Computed values

Q: What does PET-MAD-S 1.6 (machine-learned potential) give for Al1 P1 Si1 (P3m1)?
A: The average κ_L at 300 K is 92.05 W m-1 K-1, the phonon thermal conductivity perpendicular to the c-axis at 300 K is 95.59 W m-1 K-1, the c-axis lattice thermal conductivity at 300 K is 84.96 W m-1 K-1 and the isotopically pure lattice thermal conductivity κ_pure at 300 K, averaged over x, y and z is 93.64 W m-1 K-1.

Task: estimate the PET-MAD-S 1.6+D3(BJ) (machine-learned potential) result for Ge1 N2 O1 Si1 (Cm).
Answer: average κ_L at 300 K 69.75 W m-1 K-1 and isotopically pure lattice thermal conductivity κ_pure at 300 K, averaged over x, y and z 75.05 W m-1 K-1